r2SCAN gives PbTi2O6 (C2/m) a fixed-lattice dE_CBM/dT at 300 K of 0.04 meV/K, a CBM ZPR (fixed lattice) of -92 meV and a CBM renormalization at 300 K without thermal expansion of -81 meV.

r2SCAN predicts that beta-Ga2Se3 (Cc) has a temperature derivative of the valence band maximum energy at 300 K without thermal expansion of 0.28 meV/K, a fixed-lattice zero-point renormalisation of the valence band edge of 46 meV and a phonon-induced shift of the valence band top at T = 300 K in a fixed cell of 108 meV.

r2SCAN gives GeSi3 (P-4m2) a fixed-lattice dE_CBM/dT at 300 K of -0.10 meV/K, a CBM ZPR (fixed lattice) of -24 meV and a CBM renormalization at 300 K without thermal expansion of -42 meV.

r2SCAN gives ordered CdTe0.25Se0.75 (Pmm2, orthorhombic) a temperature derivative of the valence band maximum energy at 300 K without thermal expansion of 0.23 meV/K, a fixed-lattice zero-point renormalisation of the valence band edge of 32 meV and a phonon-induced shift of the valence band top at T = 300 K in a fixed cell of 87 meV.

r2SCAN gives WZnBa2O6 (Fm-3m, cubic) a temperature derivative of the valence band maximum energy at 300 K without thermal expansion of 0.31 meV/K, a fixed-lattice zero-point renormalisation of the valence band edge of 243 meV and a phonon-induced shift of the valence band top at T = 300 K in a fixed cell of 288 meV.

r2SCAN gives VOF3 (P2_1/c, monoclinic) a temperature derivative of the valence band maximum energy at 300 K without thermal expansion of 0.74 meV/K, a fixed-lattice zero-point renormalisation of the valence band edge of 487 meV and a phonon-induced shift of the valence band top at T = 300 K in a fixed cell of 634 meV.

r2SCAN predicts that 2H-ScCuO2 (P6_3/mmc, hexagonal) has a temperature derivative of the valence band maximum energy at 300 K without thermal expansion of 0.08 meV/K, a fixed-lattice zero-point renormalisation of the valence band edge of 164 meV and a phonon-induced shift of the valence band top at T = 300 K in a fixed cell of 179 meV.

r2SCAN predicts that bulk Janus 3R-MoSeS has a fixed-lattice dE_CBM/dT at 300 K of -0.18 meV/K, a CBM ZPR (fixed lattice) of -32 meV and a CBM renormalization at 300 K without thermal expansion of -66 meV.

r2SCAN predicts that VPrO4 (I4_1/amd, tetragonal) has a fixed-lattice dE_CBM/dT at 300 K of -0.14 meV/K, a CBM ZPR (fixed lattice) of -171 meV and a CBM renormalization at 300 K without thermal expansion of -191 meV.

r2SCAN predicts that wurtzite BP (P63mc) has a temperature derivative of the valence band maximum energy at 300 K without thermal expansion of 0.04 meV/K, a fixed-lattice zero-point renormalisation of the valence band edge of 45 meV and a phonon-induced shift of the valence band top at T = 300 K in a fixed cell of 51 meV.

r2SCAN predicts that wurtzstannite SnZnCu2S4 has a fixed-lattice dE_CBM/dT at 300 K of -0.15 meV/K, a CBM ZPR (fixed lattice) of -34 meV and a CBM renormalization at 300 K without thermal expansion of -62 meV.

r2SCAN predicts that Al6Ge5 (R-3c) has a fixed-lattice dE_CBM/dT at 300 K of -0.25 meV/K, a CBM ZPR (fixed lattice) of -40 meV and a CBM renormalization at 300 K without thermal expansion of -94 meV.